Computed values

Formula	Space group	System	Method	Remark	Binding energy (positive if they attract) (Fermi level at the host's own trapped hole's level) [eV]
monoclinic hafnia	P2$_1$/c	La–La defect pair ($\mathrm{La_{Hf}}$–$\mathrm{La_{Hf}}$)	HSE06	the host may rearrange around La_Hf–La_Hf(+1); a lower state of La_Hf–La_Hf(+1) may be missing; the host may rearrange around La_Hf(+2)	0.44